[r²SCAN] amorphous In-Ga-Zn oxide (In:Ga:Zn = 10:1:1), In atom (bonded to 6 O; 3.88 Å from the defect) at an O vacancy (charge 0; the missing O was bonded to 4 In; nearest metals In at 1.7 Å, In at 2.0 Å, In at 2.5 Å, In at 2.9 Å and Zn at 3.7 Å) (remark: such values missed their lab check, which had only other elements; a learned potential made the glass): ¹¹⁵In quadrupole coupling C_Q (eQV_zz/h) = -230 MHz, asymmetry parameter of the nuclear quadrupole interaction = 0.74
[detailed balance with unit sticking on rev-vdW-DF2] Al(dmap)(CH3)2 adsorbed on Al-terminated Ni2Al3(10-11), dmap: 1-dimethylamino-2-propoxide (remark: this method missed its lab check on binding energies): log₁₀ of the desorption rate coefficient in s⁻¹ at 200 °C = 2.3, log₁₀ of the desorption rate coefficient in s⁻¹ at 300 °C = 5.0, log₁₀ of the desorption rate coefficient in s⁻¹ at 400 °C = 6.9
[ωB97M-V//r²SCAN+rVV10] β-ZrF4(100), ligand transfer F* + SiFCl3 → Cl* + SiF2Cl2, which hands Cl to a top Zr atom (originally bonded to 6 F), 1.54 nm² cell (remark: r2SCAN+rVV10 missed its lab check on barriers): activation energy from the adsorbed state = 0.93 eV, E_TS − E_separated reactants = 0.19 eV, reverse activation energy from the adsorbed products = 0.83 eV, max_(i<j) (E_j − E_i) along the reaction path, including desorption = 0.93 eV
[r²SCAN with half a core hole] amorphous InGaZnO4 of low density (5.24 g/cm³), O atom (neighbours Ga at 1.86 Å (which has 4 O), Zn at 1.99 Å (5 O), Zn at 2.06 Å (5 O), In at 2.34 Å (6 O)), defect-free, quenched sample 5, 1 eV broadening, energy scale calibrated to ZnO's measured peak (remark: not checked against measurements; a learned potential made the glass): absolute height of the 1st of 2 peaks in the oxygen K-edge absorption spectrum = 1.17 Mb, O K-edge absorption cross section at the 2nd of 2 peaks = 1.11 Mb
[ωB97M-V/SMD//B3LYP-D4] first transition state in the aqueous cleavage of the Si-N bond of Si(NH2)2(OH)-N(SiH3)2 (a cluster model of silicon nitride) by F⁻ with NH4⁺, 3 further explicit waters, etchant at 1 mol/L, its parts already together, associative path; at this point: Si-F forms: WBI(Si–N_leaving) = 0.78, IAO partial charge of the central Si = 1.79 e, IAO partial charge of the leaving nitrogen atom = -1.32 e, WBI(Si–F, forming) = 0.13
[binary-encounter-Bethe (BEB) theory on G0W0 levels//ωB97X-D3(BJ)] gaseous Ga(allyl)3, name: tris(allyl)gallium (remark: not checked against measurements): total EI cross section (10 eV) = 0.657 Å², total EI cross section (12 eV) = 1.89 Å², total EI cross section (15 eV) = 4.88 Å², total EI cross section (20 eV) = 11.0 Å², total EI cross section (30 eV) = 19.8 Å², total EI cross section (50 eV) = 26.5 Å²
[r²SCAN+rVV10] a free-standing (101) film of 6 cation layers cut from anatase (I41/amd) TiO2, 2×1 cell, bare, doped with 2 Dy for Ti and 1 O vacancy per 39 Å² cell, dopants in the middle layers (remark: not checked against measurements): solution energy (taking up bixbyite Dy2O3 and giving off rutile TiO2) = 1.023 eV per Dy, magnitude of the dopant-induced change in the vacuum potential step across the slab = 0.18 eV
[r²SCAN] amorphous indium gallium zinc oxide with an atomic ratio of In:Ga:Zn = 1:4:1, Ga atom (bonded to 4 O; 3.53 Å from the defect) at an O vacancy (charge 0; the missing O was bonded to 2 Ga and 1 Zn; nearest metals Ga at 1.5 Å, Ga at 1.6 Å, Zn at 2.7 Å, Ga at 3.0 Å and Ga at 3.5 Å) (remark: not checked against measurements; a learned potential made the glass; with the core hole its sign may differ): Ga 1s XPS binding energy shift (initial-state approximation) referenced to the mean of all Ga sites in the defect-free film = 0.04 eV, change in the atom's initial-state Ga 1s binding energy on introducing the defect = -0.01 eV
[DD-PBE0 on HSE06 geometries] beta-silicon carbide, Rh at the Si position (Rh_Si), 3C polytype, charge -1, spin 1, about Cs symmetry, nucleus: C with 4 Si at 1.88 to 1.90 Å, 4.76 Å from the atom with the most spin, mean of 4 alike, the lower in isotropic coupling's size of 2 such (remark: the ground state is unsure): A_iso(¹³C) = 6.54 MHz, b(¹³C) (where A∥ = a + 2b) = 0.36 MHz, N↑ − N↓ in the atom's Voronoi cell = 0.008 electrons
[DD-r²SCAN] monoclinic zirconia (space group P2₁/c), Mg at the Zr position neighboring Mg at the Zr position (Mg_Zr–Mg_Zr), most favourable atomic arrangement for each defect charge (remark: the pair may not be bound; not checked against measurements): defect relaxation volume in charge state -4 at E_F = E_VBM = 6.7 Å³, relaxation volume (charge state -4, electron reservoir at the CBM) = 5.4 Å³, strain derivative of the defect formation energy, dE_f/dε, for biaxial tension in the (001) plane, q = -4, E_F at the VBM = -131 meV/%, formation energy strain slope, uniaxial tension ∥ [100], q = -4, E_F − E_VBM = 0 = -184 meV/%
[PBEsol on rescaled r²SCAN geometries] an extra S atom in amorphous Ta4N5, in one cell, at the highest saddle of the easiest endless path, with nearby atoms N 1.96, Ta 2.40, Ta 2.46, Ta 2.47, Ta 2.76 Å away, without zero-point energy (remark: not checked against measurements; a most stable site has a host atom moved to another place, and a lower one may have been missed; for H in metallic glasses such barriers are mostly above the measured ones; a learned potential made the glass): activation barrier for diffusion = 3.16 eV
[ωB97X-D3(BJ)] the reactant complex of the gas-phase ligand exchange Pt(CH3)3Cp + AlCl3 → Pt(CH3)2CpCl + Al(CH3)Cl2, singlet: S − ΣS(free reactants) at 298 K, 1 bar = -196.7 J/(mol K), Pt–Cl distance for the extra bond between the two reactants = 2.60 Å, MBO(Pt–Cl) for the additional bond between reactants 1 and 2 = 0.26, C–Al distance for the extra bond between the two reactants = 2.00 Å, MBO(C–Al) for the additional bond between reactants 1 and 2 = 0.79, Hirshfeld charge of the first reactant fragment = 0.17 e
[r²SCAN] amorphous indium gallium zinc oxide with an atomic ratio of In:Ga:Zn = 1:1:4, O atom (bonded to 1 In and 2 Zn; 3.03 Å from the defect) at an O vacancy holding one H (charge -1; as H on metal; the missing O was bonded to 1 In, 1 Ga and 2 Zn; nearest metals Ga at 1.9 Å, Zn at 2.1 Å, In at 2.4 Å, Zn at 2.6 Å and In at 3.3 Å) (remark: such values missed their lab check; a learned potential made the glass; it may ionize in a larger cell; metals trap two of the electrons, and in HSE06 such forms are almost never as stable as charge +1): nuclear quadrupole coupling constant C_Q of ¹⁷O = 5.57 MHz, asymmetry parameter of the nuclear quadrupole interaction = 0.59
[optB88-vdW//rev-vdW-DF2] elementary step CH₂NH₂* + * → CHNH₂* + H* on NiAl(100) with Al termination (remark: not checked against measurements): reaction energy relative to isolated adsorbed species, without coadsorbate interactions = 0.16 eV
[r²SCAN ΔSCF] amorphous In-Ga-Zn oxide (In:Ga:Zn = 3:2:1), O atom (of a hydroxyl; neighbours Ga at 1.90 Å (which has 4 O), Zn at 2.00 Å (5 O); H at 1.000 Å; 1.0 Å from the defect) at interstitial H (charge +1; as a hydroxyl; nearest metals Ga at 2.2 Å, Ga at 2.4 Å, Zn at 2.5 Å, In at 3.0 Å and In at 3.0 Å) (remark: a learned potential made the glass; without the cell's charged background, about 0.2 eV higher per unit of positive charge): ΔE_B(O 1s) with respect to the pristine-film O average = 1.43 eV
[r²SCAN+rVV10] β-phase Si₃N₄ (0001) surface with areal densities of 6.0 NH₂/nm² and 6.0 NH/nm², band of the Si-N stretch of NH2 bonded to Hf and Si (one mode per cell) at the reacting site after the step N-Hf(NH2)(NMe2)2* + NH3 → N-Hf(NH2)2(NMe2)* + HNMe2 (earlier: Hf(NMe2)4 binds at N-H and loses NMe2 as HNMe2, then NH3 replaces the grafted group's NMe2 with NH2, releasing HNMe2), in-plane cell area of 1.5 nm² (remark: the product may have lower forms): mean internuclear distance r of the bonds taking part in the stretch = 1.757 Å, Cartesian spring constant between the bonded atoms along the internuclear axis = 17.1 eV/Å², band composition (share of the assigned motion) = 78 %